First-principles data

Compound & Symmetry & System & Theory & Adsorption energy of H2O predicted by a machine-learned interatomic potential on its own optimized structure, with no DFT optimization [eV] & Adsorption energy of NH3 predicted by a machine-learned interatomic potential on its own optimized structure, with no DFT optimization [eV] & E_ads(H2O) − E_ads(NH3) (MLIP energies, MLIP-relaxed geometry, no DFT relaxation) [eV] \\
\hline
AlNi6Si(112) surface & P4/mmm & slab: large & learned potential, on a structure that it relaxed and DFT didn't & -0.42 & -0.96 & 0.544 \\
Ce2Co3Ru(11-20) surface & R-3m & slab: large & learned potential, on a structure that it relaxed and DFT didn't & -0.93 & -0.90 & -0.025 \\